DFT results

formula & space group & system & method & result \\
\hline
Au4Pb2As3Sb & Cm & - & DFT (PBEsol) & volume 25.6 Å³ per atom \\
delafossite CuInO2 & R-3m & Mg substituting for Cu, 1 in 7 & PET-MAD-S 1.6 (machine-learned potential) & substitution energy -1.88 eV \\
4H-Ge & P63/mmc & neutral Ge interstitial, 32-atom cell & DFT (PBE) & largest shift of a host atom 0.166 Å \\
monoclinic HfTiO4 (hafnium titanium oxide) & C2/m & (001) face, 21.6 Å film & DFT (PBEsol) & surface energy 1.47 J/m² \\